First-principles data

We ran MACE-MPA-0 (machine-learned potential) on orthorhombic MoB₄ in Immm (remark: without LO-TO splitting) and found that its highest zone-center phonon frequency is 829 cm⁻¹.
When hexagonal Mg₁₀CdPb in P6̄2m is calculated with MACE-MPA-0 (machine-learned potential) (remark: without LO-TO splitting), the highest zone-center phonon frequency is 223 cm⁻¹.